When an O atom (bonded to 1 In and 3 Zn; 3.88 Å from the defect) at an O vacancy (charge 0; the missing O was bonded to 1 In, 1 Ga and 1 Zn; nearest metals In at 1.6 Å, Ga at 1.6 Å, Zn at 2.7 Å, Zn at 3.1 Å and Ga at 3.4 Å) in amorphous InGaZnO<sub>4</sub> is calculated with LAK on r2SCAN geometries (remark: such values missed their lab check; a learned potential made the glass), the ¹⁷O QCC (C_Q) is -1.05 MHz.
When the reaction RuO(acac)* → Ru(acac)* + O* on Ru(10-15) (acac: acetylacetonate) is calculated with RPBE//rev-vdW-DF2, the E<sub>a</sub> from the adsorbed reactant is 0.59 eV.
When RhSi (Pnma) is calculated with PBEsol + non-self-consistent spin-orbit coupling on rescaled r2SCAN geometries, the bulk N(E<sub>F</sub>) is 0.286 states/(eV atom).
We ran RPBE at r2SCAN's lattice on C on Si's site next to a vacancy of N in beta-Si3N4 (P63/m) (charge +1, Cs symmetry, local vibrational mode: the highest of 2, mainly a stretch of N-C) and found that its harmonic frequency ω is 1287 cm⁻¹.
When gaseous CF3CHCHC(CF3)O is calculated with PBE0-D3(BJ), the dipole moment (magnitude) is 0.74 D, the E<sub>HOMO</sub> is -8.87 eV, the theoretical HOMO-LUMO gap is 5.60 eV, the zero-point energy is 190.5 kJ mol⁻¹ and the standard-state entropy at 298 K is 436 J/(mol K).
We ran RPBE on O diffusion along the bcc Mo Σ5[001](310) STGB (remark: the same calculation in r2SCAN missed its lab check) and found that its Q along [001] (formation + migration) is 0.71 eV and its Q along [1-30] (formation + migration) is 0.85 eV.
When the gas-phase ion-pair formation e⁻ + Nb(OEt)4 → Nb(OEt)3⁺ + OEt⁻ + e⁻ is calculated with PBE0-D3(BJ)//ωB97X-D3(BJ) (remark: not checked against measurements), the 0 K thermochemical threshold energy is 7.76 eV.
When the aqueous cleavage of the B-O bond of B(OH)2-OSi(OH)3 (a cluster model of borosilicate glass) by water (helped by acetic acid) (3 additional explicit water molecules, 1 M etchant, associative pathway, not the lowest path found) is calculated with LC-ωPBE-D3(BJ)/SMD//B3LYP-D4 (remark: this method missed its lab check), the ΔG‡(25 °C, largest rise from reactants or any earlier minimum) is 47.5 kJ mol⁻¹.